Simulation summary

When the third saddle point along the neutral hydrolysis path of the Si-Ge bond of SiF3-Ge(GeH3)3 (cluster model for SiGe) in water (3 further explicit waters, in pure water, associative path; at this point: H transfer) is calculated with ωB97M-V/SMD//B3LYP-D4, the IAO atomic charge at the Si centre is 2.13 e and the partial charge on the leaving germanium from intrinsic atomic orbital analysis is -0.33 e.
We ran ωB97M-V/SMD//B3LYP-D4 on the fourth transition state in the aqueous cleavage of the Si-H bond of SiH2(NH2)-H (a cluster model of hydrogen-rich nitride or polysilazane) by HF2⁻ (3 further explicit waters, etchant at 1 mol/L, associative path; at this point: H transfer) and found that its IAO atomic charge at the Si centre is 1.40 e and its partial charge on the leaving hydrogen from intrinsic atomic orbital analysis is -0.47 e.
We ran ωB97M-V/SMD//B3LYP-D4 on the third transition state in the aqueous cleavage of the Si-Si bond of Si(OH)F-Si on an edge of a ten-atom cage cut from silicon and capped with H, as on a (100) face (a cluster model of silicon) by F⁻ with NH4⁺ (3 further explicit waters, etchant at 1 mol/L, its parts already together, associative path; at this point: H transfer) and found that its IAO atomic charge at the Si centre is 1.65 e and its partial charge on the leaving silicon from intrinsic atomic orbital analysis is -0.26 e.
We ran ωB97M-V/SMD//B3LYP-D4 on the second intermediate in the aqueous cleavage of the Si-Si bond of Si(OH)3-SiH2F (a cluster model of silicon) by water (3 further explicit waters, in pure water, associative path; at this point: with the bond broken and a new group on the center) and found that its IAO atomic charge at the Si centre is 1.95 e and its partial charge on the leaving silicon from intrinsic atomic orbital analysis is 0.28 e.